Computed values

When a missing S atom (VS) in HgCu2GeSeS3 [Cm] (site 2a at 0.89 0 0.75, in the growth that favours it most) is calculated with r2SCAN with HSE06 band edges, the E_f(q = 0, E_F = E_VBM) is 0.79 eV, the E_f(q = -1, E_F = E_VBM) is 1.85 eV and the E_f(q = -2, E_F = E_VBM) is 3.11 eV.